First-principles data

Within rev-vdW-DF2, the C_Se defect in freestanding single-layer 2H-WSe2 at −2% biaxial strain (remark: a lower bound, as the guest's own compounds aren't counted; not checked against measurements) is found to have a formation energy when neutral (W-rich, with C from graphite) of 2.10 eV and a formation energy when neutral (Se-rich, with C from graphite) of 2.82 eV.